Q: What does PBE give for Si4Sn3Ge (space group Pm-3m) (remark: doubtful: the cell and its end members may not have kept one structure)?
A: The E$_{mix}$ (ref. SiSn and SiGe, both Fm$\bar{3}$m) is 33.36 meV/atom.

Q: What does PET-OMAD-S (machine-learned potential) give for Si$_4$SnGe$_3$ (space group Pm$\bar{3}$m, no. 221) (remark: doubtful: the cell and its end members may not have kept one structure)?
A: The E$_{mix}$ (ref. SiSn and SiGe, both Fm$\bar{3}$m) is 45.54 meV/atom.